Computed values

Calculations on Sc on the Pt site (Sc_Pt) (site 2 of 2) in D022 Pt3V (1-in-27 replacement) with r²SCAN yield an energy of substitution of -1.64 eV.

With r2SCAN+rVV10, we obtain for the (100) facet of Ni3Al (trinickel aluminide) [Pmmn] (8.1 Å thick layer) a vacuum work function of 5.06 eV.

Calculations on Pd12Sn3W [P4/mmm] with GGA-PBEsol yield a D(E) averaged from about 0.4 eV below to about 0.4 eV above E_F of 0.504 states/eV per atom.

With HSE, we obtain for a (10-11) film of Ta6Al7 (about 13 Å thick, with Ge for the outermost Al) a vacuum work function of 3.91 eV.

Calculations on HoTlS2 [R-3m] with OFR2 (remark: not the ground state) yield a total magnetic moment per atom of 1.00 μB/atom.

Calculations on a neutral P vacancy defect (Vac_P) (site 3 of 7) in AlGa2In4P7 [R3m] (42-atom supercell) with LDA (remark: doubtful) yield a computed maximum gap around the Fermi energy of 0.343 eV.

Calculations on a (11-20)-oriented Ba2Cl2PTl surface [P-6m2] (8.9 Å thick layer) with r²SCAN yield an E_vac − E_CBM of 2.15 eV.

With SevenNet-l3i5 (machine-learned potential), we obtain for Rb3O4F [I4/mmm] a G_Hill of 10.77 GPa, a Hill-averaged Young's modulus of 27.27 GPa, a second-order elastic constant C11 of 36.94 GPa, a second-order elastic constant C12 of 16.84 GPa, a second-order elastic constant C13 of 8.21 GPa and a second-order elastic constant C33 of 35.59 GPa.

With HSE, we obtain for a (11-20)-oriented CuSnZr surface [P63mc] (4.4 Å thick layer) a vacuum work function of 4.13 eV.

Calculations on a (110)-oriented Al2CuPtRu2 surface [P4/mmm] (4.3 Å thick layer) with GGA-PBEsol yield a computed bandgap energy of 0.00 eV.

With r²SCAN, we obtain for a (101)-oriented AlFe5V4 surface [P4/mmm] (11.1 Å thick layer) (remark: doubtful) a total magnetic moment per atom of 0.61 μB/atom.

Calculations on Ge on the As site (Ge_As) in AsCu3Pd4 [I4/mmm] (1-in-4 replacement) with N12 (remark: doubtful: it includes the strain energy of another functional's geometry) yield an energy of substitution of -0.68 eV.

With SCAN+rVV10, we obtain for the (10-11) surface of Co2AuSn4 [R-3m] (10.7 Å film) a D(E) averaged from about 0.2 eV below to about 0.2 eV above E_F of 0.704 states/eV per atom.

Calculations on the (001) surface of Ti3Cu2O [P4132] (10.0 Å film) with r2SCAN+rVV10 yield a vacuum work function of 3.91 eV.

With GGA-PBEsol, we obtain for AsSc3Se2 [C2/m] a ΔE_f of -1.64 eV/atom.

Calculations on HfMoSi [P-62m] with PET-OMAD-S (machine-learned potential) (remark: without LO-TO splitting) yield a highest-frequency Γ mode without LO–TO splitting of 412 cm-1.

Calculations on AsBaCu [I41md] with r²SCAN yield a lattice constant a of 4.464 Å and a cell parameter along the c axis of 14.99 Å.

Calculations on WCr3Al2C2 [P3m1] with GGA-PBEsol yield a cell volume per atom of 11.4 Å³/atom.

Calculations on Ru substituting for Ir (site 1 of 3) in La2Ir4InGa3 [P-4m2] (5% Ru) with r²SCAN yield a D(E) averaged from about 0.4 eV below to about 0.4 eV above E_F of 0.448 states/eV per atom.

Calculations on a neutral At interstitial (At_i) in AtCl5La2 [Pm] (32-atom supercell) with r²SCAN yield a M_tot per cell of 1 μ_B and a highest spin moment of any atom of 0.499 μ_B.

Calculations on the (110) facet of CdCN2 (cadmium cyanamide) [I-42d] (10.3 Å thick layer) with LDA yield an E_vac − E_CBM of 4.14 eV.

With GGA-PBEsol, we obtain for a neutral C vacancy defect (Vac_C) (site 2 of 2) in CGeSi2 [Pmc21] (32-atom simulation cell, with respect to the elemental phases) an energy of formation of 0.10 eV.

With PET-MAD-S 1.6+D3(BJ) (machine-learned potential), we obtain for SrBiSe2F [P4/nmm] a lowest optical phonon frequency at Γ (imaginary shown as negative) of 24.50 cm-1.

With OFR2, we obtain for Ba2O6OsRh [R-3] a cell volume per atom of 13.0 Å³/atom.